Calculated properties

r2SCAN+rVV10 gives a free-standing (011) film of 8 cation layers cut from polar orthorhombic (Pca21) Hf0.5Zr0.5O2 (polar axis c, Hf and Zr in alternate planes, with 1 × (NH2⁻ added on the positive face and H⁺ added on the negative face) per 37 Å² cell) (remark: not checked against measurements; sensitive to the arrangement of H) an electron potential energy in vacuum outside the positive polar surface minus that outside the negative one of 0.93 eV. r2SCAN+rVV10 gives a freestanding HfO₂ membrane with (011) faces and 8 cation layers, derived from the polar oIII polymorph (Pca2_1) (bulk P ∥ c, 1 × [substitutional N_O on the +P face, H⁺(ads) on the −P face] per 37 Å² cell) (remark: not checked against measurements; sensitive to the arrangement of H) an electron potential energy in vacuum outside the positive polar surface minus that outside the negative one of 0.29 eV. PBEsol on r2SCAN+rVV10 geometries gives a freestanding ZrO₂ membrane with (111) faces and 5 cation layers, derived from the polar oIII polymorph (Pca2_1) (polar axis along c, 2 O replaced by NH on each surface per 46 Å² cell) (remark: not checked against measurements; sensitive to the arrangement of H) an electron potential energy in vacuum outside the positive polar surface minus that outside the negative one of -1.29 eV.